Formula	System	Theory	Remark	Dopant or impurity segregation energy, bulk Ru substitutional site as zero (negative if trapped) [eV]
P solute at the (101̄2)[12̄10] symmetrical tilt grain boundary in hcp Ru	substitutional at a Ru site 1.9 Å from the GB plane, one solute per 0.69 nm²	DFT-r2SCAN	this method missed its lab check	-0.75